Computed values

Calculations on ThNI in Pmmn with vdW-DF-cx yield a density of 6.93 g/cm³ and an energy above competing phases of 172 meV/atom.